{"compound": "tetragonal barium zinc fluoride", "space_group": "#140", "method": "DFT-r2SCAN", "quadrupole coupling size (Zn) [MHz]": 49.8, "highest NQR line (Zn) [MHz]": 14.9, "field gradient Vzz (F) [×10²¹ V/m²]": 6.61, "field gradient's asymmetry (F)": 0.27}
{"compound": "La2NiCuCd4", "space_group": "Amm2", "method": "DFT-r2SCAN", "quadrupole coupling size (Cu) [MHz]": 40.4, "highest NQR line (Cu) [MHz]": 20.3}
{"compound": "monoclinic InLaGeS4", "space_group": "#4", "method": "r2SCAN+rVV10", "quadrupole coupling size (In) [MHz]": 81.0, "highest NQR line (In) [MHz]": 12.8, "field gradient Vzz (Ge) [×10²¹ V/m²]": -2.79, "field gradient's asymmetry (Ge)": 0.60, "quadrupole coupling size (Ge) [MHz]": 13.2, "highest NQR line (Ge) [MHz]": 2.13}
{"compound": "rhombohedral Ca2BrCl3", "space_group": "#166", "method": "r2SCAN+rVV10", "quadrupole coupling size (Cl) [MHz]": 3.93, "highest NQR line (Cl) [MHz]": 1.98}
{"compound": "La5Bi4Sb", "space_group": "I4/m", "method": "r2SCAN+rVV10", "quadrupole coupling size (Sb) [MHz]": 10.5, "highest NQR line (Sb) [MHz]": 3.16}
{"compound": "trigonal V2PdNiO8", "space_group": "#164", "method": "r2SCAN+U", "quadrupole coupling size (V) [MHz]": 2.86, "highest NQR line (V) [MHz]": 0.614}
{"compound": "CdGaON", "space_group": "Pca21", "method": "DFT-r2SCAN", "quadrupole coupling size (N) [MHz]": 0.120, "highest NQR line (N) [MHz]": 0.109}
{"compound": "tetragonal ThGaNaCl6", "space_group": "#102", "method": "r2SCAN+rVV10", "quadrupole coupling size (Ga) [MHz]": 2.94, "highest NQR line (Ga) [MHz]": 1.55, "field gradient Vzz (Th) [×10²¹ V/m²]": -10.8, "field gradient's asymmetry (Th)": 0.98, "quadrupole coupling size (Th) [MHz]": 816, "highest NQR line (Th) [MHz]": 216}
{"compound": "orthorhombic Rb3Br2Cl", "space_group": "#71", "method": "r2SCAN+rVV10", "quadrupole coupling size (Cl) [MHz]": 0.834, "highest NQR line (Cl) [MHz]": 0.447}
{"compound": "NiSb2", "space_group": "Pnnm", "method": "DFT-r2SCAN", "quadrupole coupling size (Sb) [MHz]": 144, "highest NQR line (Sb) [MHz]": 43.2}
{"compound": "trigonal HgBaLiF6", "space_group": "#149", "method": "DFT-r2SCAN", "quadrupole coupling size (Ba) [MHz]": 31.2, "highest NQR line (Ba) [MHz]": 15.6, "field gradient Vzz (F) [×10²¹ V/m²]": 12.2, "field gradient's asymmetry (F)": 0.14}
{"compound": "hexagonal ZnLa2Si3", "space_group": "#187", "method": "DFT-r2SCAN", "quadrupole coupling size (Zn) [MHz]": 15.6, "highest NQR line (Zn) [MHz]": 4.69}
{"compound": "triclinic C9H9ClN4O", "space_group": "#2", "method": "r2SCAN+rVV10", "quadrupole coupling size (Cl) [MHz]": 68.3, "highest NQR line (Cl) [MHz]": 34.2}
{"compound": "La2Ni2Ag", "space_group": "P4/mbm", "method": "DFT-r2SCAN", "quadrupole coupling size (Ni) [MHz]": 18.5, "highest NQR line (Ni) [MHz]": 9.28, "field gradient Vzz (Ag) [×10²¹ V/m²]": 7.55, "field gradient's asymmetry (Ag)": 0.00}
{"compound": "rhombohedral Cu2IrBa", "space_group": "#166", "method": "DFT-r2SCAN", "quadrupole coupling size (Cu) [MHz]": 25.9, "highest NQR line (Cu) [MHz]": 13.0}
{"compound": "monoclinic TiCuCsSe3", "space_group": "#11", "method": "r2SCAN+rVV10", "quadrupole coupling size (Cu) [MHz]": 8.17, "highest NQR line (Cu) [MHz]": 4.09, "field gradient Vzz (Ti) [×10²¹ V/m²]": -2.82, "field gradient's asymmetry (Ti)": 0.16, "quadrupole coupling size (Ti) [MHz]": 16.8, "highest NQR line (Ti) [MHz]": 3.60}
{"compound": "monoclinic VCo2Te6", "space_group": "#12", "method": "r2SCAN+rVV10", "quadrupole coupling size (V) [MHz]": 3.74, "highest NQR line (V) [MHz]": 0.738}
{"compound": "triclinic Al2BaGeS6", "space_group": "#1", "method": "DFT-r2SCAN", "quadrupole coupling size (Ge) [MHz]": 7.63, "highest NQR line (Ge) [MHz]": 1.25}
{"compound": "monoclinic C4H4Al2Br6N2", "space_group": "#14", "method": "r2SCAN+rVV10", "quadrupole coupling size (N) [MHz]": 3.10, "highest NQR line (N) [MHz]": 2.58}
{"compound": "orthorhombic CrNaF6", "space_group": "#62", "method": "r2SCAN+U", "quadrupole coupling size (Cr) [MHz]": 35.1, "highest NQR line (Cr) [MHz]": 17.7}
{"compound": "tetragonal SnPdCoTi", "space_group": "#119", "method": "DFT-r2SCAN", "quadrupole coupling size (Co) [MHz]": 13.2, "highest NQR line (Co) [MHz]": 2.84, "field gradient Vzz (Pd) [×10²¹ V/m²]": 1.11, "field gradient's asymmetry (Pd)": 0.00, "quadrupole coupling size (Pd) [MHz]": 17.7, "highest NQR line (Pd) [MHz]": 5.31}
{"compound": "rhombohedral RuLaBa2O6", "space_group": "#148", "method": "DFT-r2SCAN", "quadrupole coupling size (La) [MHz]": 18.4, "highest NQR line (La) [MHz]": 3.93, "field gradient Vzz (Ru) [×10²¹ V/m²]": 0.33, "field gradient's asymmetry (Ru)": 0.07, "quadrupole coupling size (Ru) [MHz]": 3.62, "highest NQR line (Ru) [MHz]": 1.08}
{"compound": "monoclinic PdMg4Sb", "space_group": "#15", "method": "DFT-r2SCAN", "quadrupole coupling size (Sb) [MHz]": 109, "highest NQR line (Sb) [MHz]": 30.2}
{"compound": "orthorhombic MoNbB3", "space_group": "#63", "method": "DFT-r2SCAN", "quadrupole coupling size (Mo) [MHz]": 2.21, "highest NQR line (Mo) [MHz]": 0.612}